CoGaGeO5 (P2/m)
functional: r2SCAN+U
mean atomic volume: 10 Å³ per atom

MnZr3N5 (Cm)
functional: r²SCAN
mean atomic volume: 12 Å³ per atom

Mo3VNa2K2O12 (Fmmm)
functional: r²SCAN
bulk elastic modulus: 205 GPa

Co2NbAs3 (C2/m)
functional: r2SCAN+rVV10
magnetization M: 0.0 μB/atom

La2GeBr2 (P-3m1)
functional: r2SCAN+D4
heat of formation: -1.8 eV atom⁻¹

CdAlGeAs3 (I-42d)
functional: r2SCAN+rVV10
crystal density: 5.02 g/cm3
energy relative to the most stable decomposition products: 19 meV/atom
cohesive energy E_c: 3.32 eV atom⁻¹

ZnFe3Nb2 (P6_3/mmc)
functional: r²SCAN
largest site-resolved magnetic moment: 2.39 μB
saturation magnetic polarisation J_s: 0.00 T
absolute spin polarisation at the Fermi level: 0.00 %
ferromagnetic stabilization energy relative to the lowest competing magnetic order: -57 meV per magnetic atom

Ti3InN3 (P4/mmm)
functional: r²SCAN
mean atomic volume: 13 Å³ per atom

ScCa2AsS2 (P3m1)
functional: r2SCAN+rVV10
magnetization M: 0.0 μB/atom

SnMg2PBr3 (P-3m1)
functional: r2SCAN+rVV10
crystal density: 3.99 g/cm3
energy relative to the most stable decomposition products: 38 meV/atom
cohesive energy E_c: 3.33 eV atom⁻¹

Ir2Co2LaB4 (P-4), (100) surface
functional: r²SCAN
E_vac − E_F: 2.8 eV

Ca2GaPN4 (I-4)
functional: r²SCAN
heat of formation: -1.1 eV atom⁻¹

MgBaSe2 (Pnma), (100) surface
functional: r2SCAN+rVV10
surface energy: 0.7 J/m^2

Ti2MoN4 (Amm2)
functional: r²SCAN
mean atomic volume: 10 Å³ per atom

Sc4ZrN2 (I4/mmm)
functional: r²SCAN
computed E_g: 0.0 eV

vanadium dioxyfluoride (Cc)
functional: r²SCAN
bulk elastic modulus: 33 GPa